Crystal	System	Method	Remark	Result
the aqueous cleavage of the Al-O bond of Al(OH)2(H2O)-OAl(OH)2(H2O) (a cluster model of Al2O3) by oxalic acid	3 further explicit waters, etchant at 1 mol/L, a path on which the metal first binds the new group	ωB97M-V/SMD//B3LYP-D4	this method missed its lab check; the metal has fewer neighbors than in many solids, so may react far more easily than its film; the metal may hold too few waters; ωB97M-V's barriers on metals are below measured ones; forms with a further bridge, which can be much lower, were left out	Gibbs energy barrier at 25 °C (largest rise from the reactants or any minimum reached first) 78.7 kJ/mol; log10 of the Eyring rate per bond in s⁻¹ (25 °C, 1 mol/L of etchant) -1.0
splitting of the silicon–hydrogen bond of Si(GeH3)(OH)2–H (a cluster mimicking SiGe) by solvent water	+3 explicit H2O, pure H2O, associative	r2SCAN-D4/SMD//B3LYP-D4	this method missed its lab check	Gibbs energy barrier at 25 °C (largest rise from the reactants or any minimum reached first) 74.2 kJ/mol; log10 of the Eyring rate per bond in s⁻¹ (25 °C, in pure water) -0.2
the aqueous cleavage of the Si-O bond of Si(CH3)2(OH)-OSiH3 (a cluster model of a low-k organosilicate) by HF2⁻	3 further explicit waters, etchant at 1 mol/L, associative path	ωB97M-V/SMD//B3LYP-D4	this method missed its lab check	Gibbs energy barrier at 25 °C (largest rise from the reactants or any minimum reached first) 70.0 kJ/mol; log10 of the Eyring rate per bond in s⁻¹ (25 °C, 1 mol/L of etchant) 0.5; log10 of the second-order Eyring rate constant per bond in L mol⁻¹ s⁻¹ (25 °C, dilute limit) 0.5
the aqueous cleavage of the Si-O bond of Si(CH3)3-OSiH3 (a cluster model of a low-k organosilicate) by F⁻ with NH4⁺	3 further explicit waters, etchant at 1 mol/L, its parts already together, an alternative to the lowest path found, direct path with no adduct	PBE0-D3(BJ)/SMD//B3LYP-D4	this method missed its lab check	Gibbs energy barrier at 25 °C (largest rise from the reactants or any minimum reached first) 89.7 kJ/mol
H3PO4-mediated Si–O bond scission in aqueous Si(OH)3-OTi(OH)3 (a molecular model of titanium silicate)	3 additional explicit water molecules, 1 M etchant, associative pathway, not the lowest path found	PBE0-D3(BJ)/SMD//B3LYP-D4	this method missed its lab check; the metal has fewer neighbors than in many solids, so may react far more easily than its film; the metal may hold too few waters; forms with a further bridge, which can be much lower, were left out	Gibbs energy barrier at 25 °C (largest rise from the reactants or any minimum reached first) 74.8 kJ/mol
the aqueous cleavage of the Si-Cl bond of Si(OSiH3)(OH)2-Cl (a cluster model of SiO2 with leftover Cl) by water (helped by HF)	3 further explicit waters, etchant at 1 mol/L, associative path	LC-ωPBE-D3(BJ)/SMD//B3LYP-D4	this method missed its lab check	Gibbs energy barrier at 25 °C (largest rise from the reactants or any minimum reached first) 50.8 kJ/mol; log10 of the Eyring rate per bond in s⁻¹ (25 °C, 1 mol/L of etchant) 3.9
cleavage of the W–O bond by aqueous F⁻ in the WO2(OH)-OWO2OH cluster model of WO3	1 M etchant, 3 more waters treated explicitly, bond from the metal to the incoming group forms first	ωB97M-V/C-PCM//B3LYP-D4	this method missed its lab check; the metal has fewer neighbors than in many solids, so may react far more easily than its film; the metal may hold too few waters; ωB97M-V's barriers on metals are below measured ones; forms with a further bridge, which can be much lower, were left out	Gibbs energy barrier at 25 °C (largest rise from the reactants or any minimum reached first) 48.9 kJ/mol; log10 of the Eyring rate per bond in s⁻¹ (25 °C, 1 mol/L of etchant) 4.2
hydrolysis of the Si-Si bond in SiH2(OH)-SiF3 (a cluster model of silicon) in aqueous solution	extra explicit H2O: 3, medium: pure water, path: associative, not the lowest found	LC-ωPBE-D3(BJ)/SMD//B3LYP-D4	this method missed its lab check; the vibrations don't confirm a saddle	Gibbs energy barrier at 25 °C (largest rise from the reactants or any minimum reached first) 66.1 kJ/mol